Computed values

When KY(TeO3)2 (space group Pnma) (on the r2SCAN structure) is calculated with LC-ωPBE, the theoretical least direct gap is 9.33 eV.
We ran r²SCANh on Ba2CuTeO6 (space group #12) and found that its theoretical least direct gap is 2.72 eV.